At the ωB97M-V/SMD//B3LYP-D4 level, TS2 for cleavage of the Si–O bond of the SiO₂ model cluster Si(OH)₂F-OSi(OH)₃ by H₃PO₄ in water (3 further explicit waters, etchant at 1 mol/L, associative path; at this point: H transfer) shows a Wiberg bond index (WBI) for the Si-O bond to the departing group of 0.44, a partial charge on the central Si from IAO population analysis of 1.93 e and an IAO partial charge of the leaving oxygen atom of -0.93 e.
According to ωB97M-V/SMD//B3LYP-D4, the fourth transition state in the aqueous cleavage of the Si-O bond of Si(NHSiH3)2(OH)-OSiH3 (a cluster model of silicon oxynitride) by water (helped by H3PO4) (3 further explicit waters, etchant at 1 mol/L, associative path; at this point: Si-O breaks) has a Wiberg bond index (WBI) for the Si-O bond to the departing group of 0.24, a partial charge on the central Si from IAO population analysis of 1.82 e and an IAO partial charge of the leaving oxygen atom of -0.87 e.